Simulation summary

When an O vacancy with added N near the interface of amorphous HfO2 on amorphous In2O3 (5.4 Å into the amorphous HfO2 from interface 1) is calculated with r²SCAN (remark: one site in one model; a metastable level in HSE06; includes a wider rearrangement of the stack; the same calculation in HSE06 missed its lab check), the transition level above valence band of amorphous In2O3 (+3/+2) is 0.80 eV and the transition level above valence band of amorphous In2O3 (+2/+1) is 0.74 eV.